1. (101̄0)-oriented Rb₂AuCl surface [R3̄m], 6.8 Å thick layer: HSE average nearest-neighbor distance ⟨dNN⟩ 3.215 Å, extent of the slab's atomic coordinates along the surface normal 6.932 Å, shortest nearest-neighbor distance 3.034 Å
2. La₃RhNi₂Sn₃ [P6̄2m]: BEEF-vdW (remark: doubtful: it includes the strain energy of another functional's geometry) E_f -0.72 eV per atom
3. (110)-oriented Pt₄Pd₅Zn₄ surface [I4/m], 20.5 Å thick layer: GGA-PBEsol DOS within ~0.2 eV of EF 0.619 states/eV per atom
4. WIrRh [P21/m], (010) surface, 10.8 Å film: MACE-MPA-0 (machine-learned potential) surface formation energy 2.53 J/m^2
5. MgVRuCo [F-43m], neutral Mg-on-Co antisite, 32-atom cell, from the pure elements: GGA-PBEsol defect formation energy 1.53 eV
6. InVCGe [R3m], two-dimensional crystal, 4 layers thick: rev-vdW-DF2 average nearest-neighbor distance ⟨dNN⟩ 2.319 Å, thickness excluding van der Waals radii 29.59 Å, average spacing between neighboring layers 8.214 Å
7. (110)-oriented NH₄At surface [P4̄3m], 15.4 Å thick layer: LDA valence band maximum below the vacuum level 5.00 eV
8. Sr₂Pd₄SnGe₃ [P4̄m2]: r²SCAN DOS within ~0.4 eV of EF 0.468 states/eV per atom